{"compound": "trirutile CoSb2O6", "method": "r2SCAN meta-GGA", "magnetization M [μB/atom]": 0.00}
{"compound": "Ag4PbSnTe4", "space_group": "P4mm, #99", "method": "HSEsol", "magnetization M [μB/atom]": 0.00}
{"compound": "ZnScInS4", "space_group": "Imma, #74", "method": "r2SCAN meta-GGA", "magnetization M [μB/atom]": 0.00}
{"compound": "K2Ta3Cl9", "space_group": "C2/m", "method": "rev-vdW-DF2", "magnetization M [μB/atom]": 0.00}